[GGA-PBE] GeSi5C6 (P3m1), in the unit cell of PbSi5C6: nearest-neighbor distance averaged over all atoms = 1.958 Å, mean bond length between the Ge site and its 4 nearest neighbours = 2.011 Å